Simulation summary

* Ag3AlTe4 (No. 121): r2SCAN+rVV10 C_abs/V of a small sphere in water (400–700 nm) 7.5 μm²/μm³, C_abs/V of a small sphere in water (700–1350 nm) 29 μm²/μm³
* Ni20Zn3B6 (No. 225): r2SCAN meta-GGA C_abs/V of a small sphere in water (400–700 nm) 20 μm²/μm³, C_abs/V of a small sphere in water (700–1350 nm) 4.1 μm²/μm³
* SrLaNi2P2 (No. 164): r2SCAN meta-GGA C_abs/V of a small sphere in water (400–700 nm) 22 μm²/μm³, C_abs/V of a small sphere in water (700–1350 nm) 8.5 μm²/μm³
* ordered Sr0.5Ca0.5AuGe (No. 164): r2SCAN meta-GGA C_abs/V of a small sphere in water (400–700 nm) 29 μm²/μm³, C_abs/V of a small sphere in water (700–1350 nm) 7.4 μm²/μm³
* CaAgZnSn2 (No. 119): r2SCAN meta-GGA C_abs/V of a small sphere in water (400–700 nm) 11 μm²/μm³, C_abs/V of a small sphere in water (700–1350 nm) 7.6 μm²/μm³
* WFeNi2 (No. 119): r2SCAN meta-GGA C_abs/V of a small sphere in water (400–700 nm) 7.3 μm²/μm³, C_abs/V of a small sphere in water (700–1350 nm) 3.7 μm²/μm³
* Sc2MgC (No. 194): r2SCAN meta-GGA C_abs/V of a small sphere in water (400–700 nm) 27 μm²/μm³, C_abs/V of a small sphere in water (700–1350 nm) 7.7 μm²/μm³
* FeAl3Si2 (No. 108): r2SCAN meta-GGA C_abs/V of a small sphere in water (400–700 nm) 6.9 μm²/μm³, C_abs/V of a small sphere in water (700–1350 nm) 2.2 μm²/μm³
* Hf4ZrC4 (No. 87): r2SCAN meta-GGA C_abs/V of a small sphere in water (400–700 nm) 16 μm²/μm³, C_abs/V of a small sphere in water (700–1350 nm) 6.1 μm²/μm³
* YNiZn2 (No. 63): r2SCAN meta-GGA C_abs/V of a small sphere in water (400–700 nm) 24 μm²/μm³, C_abs/V of a small sphere in water (700–1350 nm) 4.6 μm²/μm³
* YPdGa6 (No. 123): r2SCAN meta-GGA C_abs/V of a small sphere in water (400–700 nm) 11 μm²/μm³, C_abs/V of a small sphere in water (700–1350 nm) 4.2 μm²/μm³
* Ba2Au6InSi (R-3m): r2SCAN meta-GGA C_abs/V of a small sphere in water (400–700 nm) 26 μm²/μm³, C_abs/V of a small sphere in water (700–1350 nm) 5.8 μm²/μm³
* Sc4PTe2S (No. 10): r2SCAN meta-GGA C_abs/V of a small sphere in water (400–700 nm) 16 μm²/μm³, C_abs/V of a small sphere in water (700–1350 nm) 11 μm²/μm³
* CoPdCu (No. 129): r2SCAN meta-GGA C_abs/V of a small sphere in water (400–700 nm) 18 μm²/μm³, C_abs/V of a small sphere in water (700–1350 nm) 3.5 μm²/μm³
* Y2RhGe2 (No. 127): r2SCAN meta-GGA C_abs/V of a small sphere in water (400–700 nm) 13 μm²/μm³, C_abs/V of a small sphere in water (700–1350 nm) 5.3 μm²/μm³
* ordered SrGa0.5Al1.5 (No. 25): r2SCAN meta-GGA C_abs/V of a small sphere in water (400–700 nm) 15 μm²/μm³, C_abs/V of a small sphere in water (700–1350 nm) 6.1 μm²/μm³